DFT results

1. RuLaNAs (space group P4/nmm): BEEF-vdW electronic density of states near the Fermi level (within about 0.2 eV) 0.411 states/eV per atom